DFT results

formula; symmetry; case; functional; remark; result
zinc-blende CdTe; F-43m; Ir on Cd's site, with the pure elements as reservoirs; r²SCAN+rVV10 with HSE06 band edges; not checked against measurements; "formation energy with the Fermi level at midgap 3.12 eV; defect charge state q (EF at midgap) 0.00 e"
orthorhombic SBT; #36; Cu substitutional on Bi (Cu_{Bi}), chemical potentials referenced to the elemental phases; rev-vdW-DF2 with HSE06 band edges; not checked against measurements; "formation energy with the Fermi level at midgap 2.78 eV; defect charge state q (EF at midgap) -1 e"
magnesium aluminum oxide spinel; #227; Co interstitial (Co_{i}), chemical potentials referenced to the elemental phases; r²SCAN with HSE06 band edges; "a lower state may be missing; not checked against measurements"; "formation energy with the Fermi level at midgap 4.71 eV; defect charge state q (EF at midgap) 2 e"
cristobalite-like GeSe2; I-42d; Nb on Ge's site, with the pure elements as reservoirs; HSE06; "a hybrid suits this metal reservoir poorly; not checked against measurements"; "formation energy with the Fermi level at midgap -0.55 eV; defect charge state q (EF at midgap) 0.00 e; formation energy in the +1 charge state with the Fermi level at the valence band maximum -1.35 eV; formation energy in the 0 charge state with the Fermi level at the valence band maximum -0.55 eV; formation energy in the -2 charge state with the Fermi level at the valence band maximum 3.05 eV"
1T-hafnium disulphide; #164; Mn interstitial (Mn_{i}), chemical potentials referenced to the elemental phases; rev-vdW-DF2 with HSE06 band edges; "a lower state may be missing; not checked against measurements"; "formation energy with the Fermi level at midgap -0.88 eV; defect charge state q (EF at midgap) 2 e"
ordered In0.25Al0.75As; #215; Pb substitutional on Al (Pb_{Al}), ordered compound, μi set to the pure elements; HSE06; not checked against measurements; "formation energy with the Fermi level at midgap 2.02 eV; defect charge state q (EF at midgap) 1 e; formation energy in the +1 charge state with the Fermi level at the valence band maximum 0.94 eV; formation energy in the 0 charge state with the Fermi level at the valence band maximum 2.35 eV; formation energy in the -1 charge state with the Fermi level at the valence band maximum 4.13 eV"
hafnon (hafnium orthosilicate); -; Cu interstitial (Cu_{i}), chemical potentials referenced to the elemental phases; r²SCAN with HSE06 band edges; "a lower state may be missing; not checked against measurements"; "formation energy with the Fermi level at midgap 3.43 eV; defect charge state q (EF at midgap) 1 e"
arsenic(III) selenide; #12; Ta interstitial (Ta_{i}), chemical potentials referenced to the elemental phases; rev-vdW-DF2 with HSE06 band edges; "a lower state may be missing; the guest may have taken a host atom's site; not checked against measurements"; "formation energy with the Fermi level at midgap -0.01 eV; defect charge state q (EF at midgap) 3 e"
alpha-aluminum trifluoride; #167; Er substitutional on Al (Er_{Al}), chemical potentials referenced to the elemental phases; rev-vdW-DF2 with HSE06 band edges; "not converged with the cell's size; the guest's 4f shell is frozen; not checked against measurements"; "formation energy with the Fermi level at midgap -0.74 eV; defect charge state q (EF at midgap) 0.00 e"
ordered Mg0.75Cd0.25Te; #215; W substitutional on Cd (W_{Cd}), ordered compound, μi set to the pure elements; r²SCAN+rVV10 with HSE06 band edges; not checked against measurements; "formation energy with the Fermi level at midgap 4.61 eV; defect charge state q (EF at midgap) 1 e"
3R-molybdenum(IV) sulfide; -; vanadium substitutional on Mo, chemical potentials referenced to the elemental phases; rev-vdW-DF2 with HSE06 band edges; not checked against measurements; "formation energy with the Fermi level at midgap -0.50 eV; defect charge state q (EF at midgap) -1 e"
antiferroelectric lead zirconium oxide; -; Hf substitutional on Pb (Hf_{Pb}), Wyckoff site 4g, coordinated by 4 O atoms, average bond length 2.50 Å, chemical potentials set to those of the pure elements; HSE06; "a hybrid suits this metal reservoir poorly; not checked against measurements"; "formation energy with the Fermi level at midgap -5.01 eV; defect charge state q (EF at midgap) 2 e; formation energy in the +2 charge state with the Fermi level at the valence band maximum -8.94 eV; formation energy in the 0 charge state with the Fermi level at the valence band maximum -2.39 eV"
ordered Ga0.125Al0.875N; #8; Mn substitutional on Al (Mn_{Al}), ordered alloy, 4b site with 4 N nearest neighbors at an average distance of 1.89 Å, chemical potentials set to those of the pure elements; HSE06; "a hybrid suits this metal reservoir poorly; not checked against measurements"; "formation energy with the Fermi level at midgap 2.59 eV; defect charge state q (EF at midgap) -1 e; formation energy in the +2 charge state with the Fermi level at the valence band maximum 1.11 eV; formation energy in the +1 charge state with the Fermi level at the valence band maximum 1.75 eV; formation energy in the 0 charge state with the Fermi level at the valence band maximum 2.95 eV; formation energy in the -1 charge state with the Fermi level at the valence band maximum 5.21 eV"
CuAu-ordered Ga0.5Al0.5As; -; Re substitutional on Ga (Re_{Ga}), ordered compound, μi set to the pure elements; r²SCAN with HSE06 band edges; not checked against measurements; "formation energy with the Fermi level at midgap 3.45 eV; defect charge state q (EF at midgap) 0.00 e"
ordered Mg0.5Zn0.5O; #26; C substitutional on Mg (C_{Mg}), ordered compound, μi set to the pure elements; rev-vdW-DF2 with HSE06 band edges; not checked against measurements; "formation energy with the Fermi level at midgap 4.70 eV; defect charge state q (EF at midgap) 2 e"
gallium(III) antimonide; -; Sc substitutional on Ga (Sc_{Ga}), chemical potentials referenced to the elemental phases; rev-vdW-DF2 with HSE06 band edges; "an unsure finite-size correction; not checked against measurements"; "formation energy with the Fermi level at midgap 0.07 eV; defect charge state q (EF at midgap) 0.00 e"